Calculations on substitutional Cu on the Ir site at the Σ3 (111)[1-10] symmetric tilt grain boundary of CsCl-type IrAl (solute at the Ir site with the most free volume, 1 atom per 0.62 nm²) with r2SCAN (remark: not checked against measurements) yield a segregation energy relative to a substitutional site in bulk IrAl (negative = favorable segregation) of -0.51 eV.